First-principles data

Calculations on La4Zn2InAl (R-3m) with r²SCAN yield an intensity reflection coefficient at 450 nm of 61 %, an intensity reflection coefficient at 550 nm of 61 %, an intensity reflection coefficient at 633 nm of 58 % and an intensity reflection coefficient at 650 nm of 58 %.
Calculations on Np2H2TeS (P-3m1) with HSE06 yield a calculated min. direct gap of 1.41 eV.
Calculations on Rb2CuClF3 (Aea2) with r2SCAN+U yield a magnitude of CQ(Cl) of 19.1 MHz and a highest ν_NQR(Cl) of 9.60 MHz.
With r2SCAN+rVV10, we obtain for InGaTe (P3m1) an average volume of indium atoms by Bader partitioning of 25.0 Å^3, an average volume of gallium atoms by Bader partitioning of 20.6 Å^3 and an average volume of tellurium atoms by Bader partitioning of 34.8 Å^3.
With r²SCAN, we obtain for NaCaAlSi2O7 (P2_1) a hole eff. mass (a direction) of 3.1 mₑ, a hole effective mass along b of 8.0 mₑ and a hole effective mass along c of 12 mₑ.
With r2SCAN+rVV10, we obtain for PbCd2Cl6 (P-31m) an energy spacing of the two uppermost valence bands of 0.56 eV.
With r2SCAN+U, we obtain for NaMn(SO4)2 (C2/m) an average on-site plus induced spin moment μs per Mn of 4 μB.
With r²SCAN, we obtain for RbLiCuF6 (Imma) an electron effective mass me* along the a direction of 0.71 mₑ, an effective electron mass in the b direction of 2.0 mₑ and an effective mass of electrons along the crystallographic c axis of 3.8 mₑ.
With r²SCAN, we obtain for AgPdAsO6 (P-31c) a ∂Eg/∂p of 9.5 meV/GPa, a calculated slope of Eg versus the natural logarithm of volume of -1.25 eV, a calculated derivative of the smallest direct gap with respect to ln V of -1.08 eV, a logarithmic volume derivative of the magnetic moment of -1.00 and a bulk modulus under hydrostatic loading of 131 GPa.
With r²SCAN, we obtain for Ni3Ga2 (R-3m) a mean atomic volume of 12 Å3/atom.
Calculations on Mg2PtIn8 (P4/mmm) with r²SCAN yield a σ_abs/V for a small spherical nanoparticle in water at λ = 400–700 nm of 5.8 μm²/μm³ and a σ_abs/V for a small spherical nanoparticle in water at λ = 700–1350 nm of 1.7 μm²/μm³.
With r²SCAN, we obtain for FeNi15Ge4 (P4/mmm) a distance between the nearest iron and nickel atoms of 2.47 Å, a shortest Ni–Ni bond length of 2.47 Å and a distance between the nearest nickel and germanium atoms of 2.50 Å.
Calculations on CsH3As4O12 (P1) with r²SCAN yield a distance between the nearest hydrogen and oxygen atoms of 0.98 Å, a distance between the nearest arsenic and oxygen atoms of 1.64 Å and a distance between the nearest cesium and oxygen atoms of 3.07 Å.
Calculations on filled skutterudite CeRu4Sb12 with r²SCAN yield a Sb 5s electron count per atom (filled states) of 1.6, a Sb 5s-band center vs. EF (occupied states) of -9.13 eV, a Sb 5p electron count per atom (filled states) of 3.2 and a Sb 5p-band center vs. EF (occupied states) of -2.85 eV.
Calculations on Sc2AlB2 (Cmmm) with r²SCAN yield a single-crystal elastic constant C11 of 329 GPa, a single-crystal elastic constant C12 of 59.1 GPa, a single-crystal elastic constant C13 of 61.2 GPa, a single-crystal elastic constant C22 of 192 GPa, a single-crystal elastic constant C23 of 90.5 GPa and a single-crystal elastic constant C33 of 227 GPa.
Calculations on Co2Ni7 (P-31m) with r²SCAN yield a σ_abs/V for a small spherical nanoparticle in water at λ = 400–700 nm of 12 μm²/μm³ and a σ_abs/V for a small spherical nanoparticle in water at λ = 700–1350 nm of 3.5 μm²/μm³.
With r²SCAN, we obtain for AgOs(PO4)2 (C2/m) an electron effective mass of 14.00 mₑ.
Calculations on Zr2Rh2Ga3 (C2/m) with r²SCAN yield a distance between the nearest rhodium and gallium atoms of 2.54 Å and a distance between the nearest zirconium and rhodium atoms of 2.76 Å.
With r2SCAN shifted to the HSE06 gap, we obtain for CaLaO(BO3) (Pnma) a refractive index along the a axis at 589 nm of 1.79, a RI at 589 nm (along b) of 1.77 and a refractive index along the c axis at 589 nm of 1.79.
With r2SCAN+rVV10, we obtain for SeO2 (P42/mbc) a shear modulus of elasticity of 14.6 GPa, a modulus of elasticity in tension of 38.0 GPa, a Poisson's ratio ν of 0.30, a calculated density of 4.24 g/cm³, a bulk modulus under hydrostatic loading of 28.5 GPa and a universal elastic anisotropy index of 4.0. In experiments on it, the density is 4.161 g/cm³ (downeyite, X-ray).
Calculations on RbRhAs (P4/nmm) with r2SCAN+rVV10 yield an electric field gradient Vzz at As of -5.82 ×10²¹ V/m², a η of the EFG at As of 0.00, a magnitude of CQ(As) of 43.7 MHz and a highest ν_NQR(As) of 21.9 MHz.
With r2SCAN+U, we obtain for Sr3TiTa2O9 (C2/m) an ωp of 2.50 eV, a vF,rms of 4.68 ×10⁵ m/s, a ρ·λ of 38.0 ×10⁻¹⁶ Ω m², a minimum unscreened plasma frequency of 2.05 eV, a plasma frequency along the direction where it is highest of 3.22 eV and a figure of merit ρλ along the optimal transport axis of 23.9 ×10⁻¹⁶ Ω m².
With r²SCAN, we obtain for Cs2PaW3O12 (R-3m) a distance between the nearest tungsten and oxygen atoms of 1.92 Å, a distance between the nearest protactinium and oxygen atoms of 2.18 Å and a distance between the nearest cesium and oxygen atoms of 3.30 Å.
With r²SCAN, we obtain for Pd5SbTe (P4/mmm) (remark: metallic, and in good metals electrons carry most of the heat) a bulk/shear modulus ratio of 5.47, a P-wave velocity VP of 3.97 km s⁻¹, a shear-wave speed cs of 1.52 km s⁻¹, a Debye-averaged speed of sound of 1.72 km s⁻¹, a ΘD of 196 K and a minimum lattice contribution to the thermal conductivity of 0.57 W/(m·K).
Calculations on CoNi5 (Cmmm) with r²SCAN yield a Re(ε) at 633 nm of -12 and an imaginary part of the dielectric function at 633 nm of 24.
Calculations on ThPuO4 (R-3m) with r²SCAN yield an electron effective mass of 7.60 mₑ.
Calculations on MnIr3Al2 (P4/mmm) with r²SCAN yield a mean atomic volume of 14 Å3/atom.
Calculations on ZnPtTaO6 (P42nm) with r²SCAN yield an ωp of 0.85 eV, a vF,rms of 1.11 ×10⁵ m/s, a ρ·λ of 82.0 ×10⁻¹⁶ Ω m², a minimum unscreened plasma frequency of 0.67 eV, a plasma frequency along the direction where it is highest of 0.93 eV and a figure of merit ρλ along the optimal transport axis of 70.9 ×10⁻¹⁶ Ω m².
Calculations on vanadium dioxide (Cc) with r2SCAN+U yield a single-crystal elastic constant C46 of 11.4 GPa.
Calculations on V6AuGe (Pm-3) with r²SCAN yield a σ_abs/V for a small spherical nanoparticle in water at λ = 400–700 nm of 11 μm²/μm³ and a σ_abs/V for a small spherical nanoparticle in water at λ = 700–1350 nm of 3.4 μm²/μm³.
Calculations on L10 PdPt (P4/mmm) with r²SCAN yield an Im ε_inter at ħω = 0.5 eV of 95, an Im ε_inter at ħω = 0.75 eV of 65, an Im ε_inter at ħω = 1 eV of 48, an Im ε_inter at ħω = 1.25 eV of 38, an Im ε_inter at ħω = 1.5 eV of 31 and an Im ε_inter at ħω = 2 eV of 19.
With r2SCAN+U, we obtain for BaCoF4 (Cc) an electric field gradient Vzz at Ba of 13.7 ×10²¹ V/m², a η of the EFG at Ba of 0.29, a magnitude of CQ(Ba) of 78.2 MHz, a highest ν_NQR(Ba) of 39.7 MHz, an electric field gradient Vzz at Co of 9.66 ×10²¹ V/m² and a η of the EFG at Co of 0.17.